Computed values

| Formula | Symmetry | System | Method | Remark | Residual resistivity ρ_0 [micro-ohm cm] | Specific residual resistivity of the defects ρ_0/c [μΩ cm per % of sites] |
|---|---|---|---|---|---|---|
| Rh | Fm-3m, cubic | randomly distributed substitutional Ru on Rh sites, N_defects/N_sites = 12.0/100, static ions, directional average | PBEsol + Kubo-Greenwood | - | 5.0 | 0.42 |
| YAl | Cmcm | randomly placed Y vacancies, 6.2 per 100 lattice sites, or 12% of the Y sites, atoms at rest, averaged over directions | r2SCAN + Kubo-Greenwood on PBEsol geometries | even the perfect host changes shape in PBEsol, so it may not keep this structure; the lattice partly rebuilt itself on relaxing; a cell changed shape, which a film might not allow | 169 | 27 |
| Al | Fm-3m | randomly placed Ni atoms on Al sites, 2.9 per 100 lattice sites, atoms at rest, averaged over directions | PBEsol + Kubo-Greenwood | - | 4.4 | 1.5 |
| CuAl2 | I4/mcm | randomly placed interstitial F atoms, 11.9 per 100 lattice sites, atoms at rest, averaged over directions | r2SCAN + Kubo-Greenwood on PBEsol geometries | not checked against measurements; a cell changed shape, which a film might not allow | 41.7 | 3.5 |
| Cu | Fm-3m, cubic | randomly distributed substitutional Sb on Cu sites, N_defects/N_sites = 2.9/100, static ions, directional average | PBEsol + Kubo-Greenwood | - | 11.0 | 3.8 |
| Ta | Im-3m, cubic | randomly distributed substitutional W on Ta sites, N_defects/N_sites = 12.0/100, static ions, directional average | LDA + Kubo-Greenwood on PBEsol geometries | - | 5.2 | 0.43 |
| AlRh | Pm-3m, cubic | randomly distributed substitutional Mg on Al sites, 24% of Al sites, equivalent to 11.8 per 100 total lattice sites, no thermal vibrations, isotropic average | PBEsol + Kubo-Greenwood | over 15% unsure, as the sampled cells differ; the extrapolation to zero broadening is over 20% unsure | 5.9 | 0.50 |
| Mo | Im-3m, cubic | randomly distributed substitutional Nb on Mo sites, N_defects/N_sites = 12.0/100, static ions, directional average | PBEsol + Kubo-Greenwood | - | 3.0 | 0.25 |